According to GLLB-SC, PbCdF4 (space group P4/mmm) (+1.5% uniaxial strain along [110]) has an electron effective mass m* of 0.61 m_0.

At the vdW-DF2 level, cubic B₃InN₄ (space group P4̄3m, #215) shows an electron effective mass m* of 0.79 m_0.